Calculated properties

Calculations on Sn2HgMgAs4 (space group I-4) with PET-OMat-S (machine-learned potential) yield a lowest optical phonon at the zone centre (negative if imaginary) of 34.75 cm⁻¹, a mean lattice thermal conductivity at 300 K of 2.452 W/(m K), a lattice thermal conductivity across the c axis at 300 K of 2.605 W/(m K), a lattice thermal conductivity along the c axis at 300 K of 2.147 W/(m K) and a mean lattice thermal conductivity at 300 K with a single isotope of each element of 2.473 W/(m K).